DFT results

Formula; Space group; System; expt.; Method; Remark; Result
zinc-blende CdS; F-43m; (110) surface, 10.5 Å film; -; LDA; doubtful: it includes the strain energy of another functional's geometry; E_surf 0.51 J m-2
CsW2O6; Fd-3m; -; -; r2SCAN; -; average DOS within approximately ±0.4 eV of the Fermi level 0.496 states/eV per atom
cubic aluminum (Al); Fm-3m, No. 225; -; -; LDA; -; "average DOS within approximately ±0.2 eV of the Fermi level 0.380 states/eV per atom; average Fermi velocity 14.97 10⁵ m/s"
trigonal CdH2O2; P-3m1, No. 164; free-standing 2D crystal, N = 3 layers; -; optB88-vdW; -; cleaving energy 0.62 J m-2
sylvite (potassium chloride); -; (0 0 1) surface plane, 12.5 Å thick film; KCl (Fm-3m): electron affinity 0.4 eV; HSE06; -; E_vac − E_CBM 0.98 eV
rhombohedral Fe2RuScO6; R3, No. 146; neutral V_O center (site 2 of 2), supercell size: 40 atoms, reference: pure elements; -; PBE; doubtful; defect formation energy 3.80 eV
Cs2SnBr2I4; Imm2; (110) surface, 13.7 Å film; -; PBE; -; valence band maximum below the vacuum level 5.79 eV
rhombohedral AlGaScLuO6; R3, No. 146; -; -; PBE0; doubtful: it includes the strain energy of another functional's geometry; alloy formation enthalpy from the R3 parent compounds Lu2GaAlO6 and Sc2GaAlO6 4.482 meV/atom